crystal	symmetry	functional	result
CsGa7	R-3m	r2SCAN meta-GGA	shear modulus 25.5 GPa; Young's modulus 64.0 GPa; Poisson ratio 0.26; density 5.60 g/cm³; hydrostatic bulk modulus 43.9 GPa; universal anisotropy index 0.64
orthorhombic Ag₂Rb₂S₄Zr	C222	r2SCAN+rVV10	formation energy -1.19 eV per atom
tetragonal Al₃YZn	I4mm	r2SCAN meta-GGA	permittivity at 633 nm (ε1) 0.46; permittivity at 633 nm (ε2) 29
trigonal CaNbO₆Ta	P3̄1c	r2SCAN meta-GGA	quadrupole coupling size (Ta) 615 MHz; highest NQR line (Ta) 132 MHz; field gradient Vzz (Nb) 2.87 ×10²¹ V/m²; field gradient's asymmetry (Nb) 0.00; quadrupole coupling size (Nb) 22.2 MHz; highest NQR line (Nb) 3.70 MHz
MnGa2SbO8	Cmmm	r2SCAN+U	magnetisation 0.19 T; spin polarisation at Fermi level 94 %
Ti2VO5	C2/c	r2SCAN+U shifted to the HSE06 gap	refractive index at long wavelengths 2.88; electronic permittivity 8.29; refractive index at 589 nm 2.22; birefringence at long wavelengths 0.510; birefringence at 589 nm 0.707; onset of direct absorption at 1 per μm 1.27 eV
hexagonal FeSn₂Y₆	P6̄2m	r2SCAN meta-GGA	sizes of spin moments (with spin-orbit coupling, Y) 0.28 μB; sizes of spin moments (with spin-orbit coupling, Fe) 2.93 μB; net spin moment (with spin-orbit coupling) 1.07 μB per formula unit
orthorhombic B₁₀FeTh₂	Pbam	r2SCAN meta-GGA	field gradient Vzz (Th) 11.4 ×10²¹ V/m²; field gradient's asymmetry (Th) 0.30; quadrupole coupling size (Th) 860 MHz; highest NQR line (Th) 254 MHz; field gradient Vzz (Fe) 2.67 ×10²¹ V/m²; field gradient's asymmetry (Fe) 0.53